DFT results

[DFT (r2SCAN)] cubic ZnSe, +2.25% uniaxial strain along [110]: mass density = 5.226 g/cm³, average distance from each atom to its closest neighbor = 2.455 angstrom, minimum first-shell coordination distance d_min of Se = 2.455 angstrom, longest Se–X distance (X = first-shell neighbor) = 2.468 angstrom, strain averaged over the two transverse directions = -0.660 % [experiment: unstrained ZnSe (F-43m): density = 5.33 g/cm³]
[DFT (r2SCAN)] Ti4AuSnC2 (P-6m2): mass density = 7.678 g/cm³, average distance from each atom to its closest neighbor = 2.322 angstrom, unit-cell edge length a = 3.114 angstrom, lattice parameter c = 13.68 angstrom, average distance from the Ti site to its 3 nearest neighbors = 2.128 angstrom
[DFT (r2SCAN)] zinc blende MgSe, +3% biaxial strain in the (110) plane: mass density = 3.161 g/cm³, average distance from each atom to its closest neighbor = 2.590 angstrom, minimum first-shell coordination distance d_min of Se = 2.590 angstrom, longest Se–X distance (X = first-shell neighbor) = 2.619 angstrom, out-of-plane strain normal to (110) = -2.340 % [experiment: unstrained MgSe (phase not stated): density = 4.21 g/cm³]
[DFT (r2SCAN)] SrPd2Sn2 (C2/m): mass density = 7.474 g/cm³, average distance from each atom to its closest neighbor = 2.785 angstrom, unit-cell edge length a = 11.22 angstrom, unit-cell edge length b = 4.685 angstrom, lattice parameter c = 4.893 angstrom, conventional unit-cell parameter β = 111.7 degrees
[DFT-PBEsol] ZrSe2 (I-42d): mass density = 4.403 g/cm³, average distance from each atom to its closest neighbor = 2.527 angstrom, unit-cell edge length a = 5.838 angstrom, lattice parameter c = 11.03 angstrom, average distance from the Zr site to its 4 nearest neighbors = 2.527 angstrom [experiment: ZrSe2 (hexagonal, P-3m1): density = 5.48 g/cm³]
[DFT (r2SCAN)] Ca3MgC6 (Pm): mass density = 2.283 g/cm³, average distance from each atom to its closest neighbor = 1.751 angstrom, unit-cell edge length a = 5.732 angstrom, unit-cell edge length b = 4.097 angstrom, lattice parameter c = 6.719 angstrom, conventional unit-cell parameter β = 93.30 degrees
[DFT (r2SCAN)] Ta2AuZn (P4/mmm): mass density = 15.74 g/cm³, average distance from each atom to its closest neighbor = 2.800 angstrom, unit-cell edge length a = 2.849 angstrom, lattice parameter c = 8.112 angstrom, average distance from the Zn site to its 12 nearest neighbors = 2.805 angstrom
[DFT (r2SCAN)] ZrPdAl (P63/mmc): mass density = 7.044 g/cm³, average distance from each atom to its closest neighbor = 2.732 angstrom, unit-cell edge length a = 4.644 angstrom, lattice parameter c = 5.670 angstrom, average distance from the Pd site to its 11 nearest neighbors = 2.901 angstrom
[DFT-PBEsol] Sc3GaSe4Te2 (C2): mass density = 5.008 g/cm³, average distance from each atom to its closest neighbor = 2.652 angstrom, unit-cell edge length a = 6.604 angstrom, unit-cell edge length b = 12.39 angstrom, lattice parameter c = 6.604 angstrom, conventional unit-cell parameter β = 107.9 degrees
[DFT (r2SCAN)] Li2YBiTe4 (P2/m): mass density = 5.778 g/cm³, average distance from each atom to its closest neighbor = 3.071 angstrom, unit-cell edge length a = 7.537 angstrom, unit-cell edge length b = 4.376 angstrom, lattice parameter c = 7.610 angstrom, conventional unit-cell parameter β = 109.7 degrees
[hybrid DFT (HSE06)] Na2Ga2TeSe3 (C2): mass density = 4.011 g/cm³, average distance from each atom to its closest neighbor = 2.556 angstrom, unit-cell edge length a = 11.91 angstrom, unit-cell edge length b = 6.654 angstrom, lattice parameter c = 6.801 angstrom, conventional unit-cell parameter β = 122.3 degrees
[DFT (r2SCAN)] Mg2HfZr3In6 (I4mm): mass density = 7.482 g/cm³, average distance from each atom to its closest neighbor = 3.130 angstrom, unit-cell edge length a = 4.455 angstrom, lattice parameter c = 26.61 angstrom, average distance from Hf to its 12 nearest neighbors = 3.135 angstrom, average distance from Zr to its 12 nearest neighbors = 3.140 angstrom